Task: estimate the harmonic transition-state theory on optB88-vdW//rev-vdW-DF2 result for Al(CH3)3* → Al(CH3)2* + CH3* on Al3Ta(110) with Al termination and a N(CH3)2 precoverage of 3.6 per nm² (supercell area of 1.4 nm²) (remark: the same calculation in rev-vdW-DF2 missed its lab check on clean surfaces' barriers; the layer rearranges into a higher form than its reference, and a lower one may exist; the saddle has no imaginary mode on a rigid slab; the barrier may be too low, as DFT didn't follow the whole path; the saddle is mainly another motion than the bond's breaking).
Answer: log10 of the backward rate constant in s⁻¹ (300 °C, per site at unit coverages) 4.4

Q: What does HSE06 on r2SCAN geometries give for a Ga atom (bonded to 4 O; 3.27 Å from the defect) at an O vacancy (charge 0; the missing O was bonded to 3 Ga; nearest metals Ga at 1.4 Å, Ga at 1.5 Å, Ga at 2.3 Å, Ga at 3.3 Å and Ga at 3.3 Å) in amorphous Ga2O3 (remark: such values missed their lab check; a learned potential made the glass; the sign means little, as η is near 1)?
A: The quadrupole coupling C_Q of ⁷¹Ga is -19.4 MHz.

Q: What does PBE0-D3(BJ)/SMD//B3LYP-D4 with no outer waters give for [MoO(OH)3(H2O)](aq) + C2H8O7P2(aq) = [MoO(C2H6O7P2)(OH)(H2O)2](aq) + H2O (ligand, in any protonation state: 1-hydroxyethane-1,1-diphosphonate) (remark: not checked against measurements, and ωB97M-V/SMD's mean absolute error on binding constants is 9.3 log units)?
A: The log10 of the equilibrium constant at 25 °C is 8.5.

Task: estimate the DFT (r2SCAN) result for an interstitial Ir atom in organosilicate glass (SiCOH) with a single methyl group per Si (charge state +2, averaged over the lowest-energy site in each cell) (remark: this method missed its lab check; the glass is a bond-switching model).
Answer: distance from Ir to its nearest atom 2.03 Å

Task: estimate the transition-state theory on r2SCAN+rVV10 result for the reaction Si-O + CH3OH → Si-OCH3 + H-O of one molecule with one Si-O bond in a-Zn2SiO4 (one representative site: d(Si–O) = 1.65 Å, attacked Si neighbors 4 O, leaving O neighbors 1 Si + 2 Zn, ∠Si–O–X = 90°, 161° from this bond) (remark: not checked against measurements; a learned potential made the glass; other bonds change too; may be several orders of magnitude too high; the search is unsure in glasses with a metal; includes the molecule's move from another atom, where it may react more easily; the attacked bond doesn't fully break; no tunnelling or back reaction).
Answer: log10 of the rate constant in s⁻¹ (once the molecule is beside the bond, 25 °C) -1.3

Task: estimate the r2SCAN+rVV10 result for the etch step SF4(g) → F (on 3 Mo) + SF3 (near the surface, with no covalent bond to it) (SF4 breaking its S-F bond) on monolayer MoS2 with a top-layer S vacancy fraction of 1/16 (cell area 1.40 nm²) (remark: not checked against measurements; the path was followed in a higher electronic state).
Answer: reaction energy (from the separated reactants to the product) -0.77 eV

Q: What does hybrid DFT (HSE06) give for an O vacancy with added S near the interface of amorphous SiO2 on amorphous InGaZnO4 (0.3 Å into the amorphous SiO2 from interface 1) (remark: one site in one model; this method missed its lab check)?
A: The isotropic S-33 hyperfine coupling of the atom with the most spin (charge state +1) is 60.6 MHz.

Task: estimate the HSE06 ΔSCF on r2SCAN+rVV10 geometries result for a Cl atom (bonded to B; one of 2 alike) of intact adsorbed BCl3 on F-terminated monoclinic HfO2(001) (7.6 bridging F/nm²) (adsorption density 0.95 nm⁻²) (remark: its lab check passed, but had no case like this; one of several forms of this termination; the surface is metastable, as it has a lower form; partly dissociated, with a bond stretched by over 18%).
Answer: core-level Cl 2p3/2 binding energy (from the vacuum level of the adsorbate-free surface, calibrated to one measured line) 204.33 eV

Q: What does ωB97M-V//ωB97X-D3(BJ) give for the gas-phase protonolysis V(N(CH3)2)4 + HCOOH → V(N(CH3)2)3(HCOO) + HN(CH3)2?
A: The Eckart tunneling factor at the highest transition state (100 °C) is 1, the Eckart tunneling factor at the highest transition state (200 °C) is 1, the Eckart tunneling factor at the highest transition state (300 °C) is 1 and the Eckart tunneling factor at the highest transition state (400 °C) is 1.

Task: estimate the DFT-PBEsol result for N solute at the Rh(111)∥bcc-Ta(110) CSL interface (one solute atom per 0.75 nm², with Ta strained -0.4% and -2.4% to fit a 6:5 surface-cell match at 19.5° rotation) (remark: the same calculation in r2SCAN missed its lab check; an idealized interface, with no sites tried inside the Ta; the conductor would break within itself first).
Answer: Rice-Wang change in the work of separation per solute atom (negative if embrittling) (solute on the Rh fracture surface) 1.32 eV

Task: estimate the r2SCAN on HSE06 geometries result for a rhodium dopant on a hafnium site in ordered Hf0.5Zr0.5O2 (space group Pc, monoclinic) (polar orthorhombic phase, Hf and Zr in alternate (001) planes, charge +1, spin 1, about C1 symmetry, nucleus: O with 1 Rh at 1.95 Å, 1 Hf at 2.07 Å and 1 Zr at 2.22 Å, 1.95 Å from the atom with the most spin) (remark: in a test radical the isotropic part was over 25% off the all-electron value).
Answer: isotropic ¹⁷O hyperfine coupling a -6.39 MHz and axial ¹⁷O hyperfine coupling b (A∥ = a + 2b) -6.47 MHz

Task: estimate the ωB97M-V//r2SCAN+rVV10 result for the ligand transfer O* + Hacnac → O-H* + acnac* (acnac = 4-iminopent-2-en-2-olate), which hands acnac to a top Ti atom (originally bonded to 5 O) on (110) face of rutile TiO2 without adsorbates (1.15 nm² supercell) (remark: not checked against measurements; sensitive to the slab's thickness).
Answer: activation barrier (from the adsorbed state) 0.82 eV, transition-state energy (relative to the separated reactants) -1.37 eV and reverse barrier 0.52 eV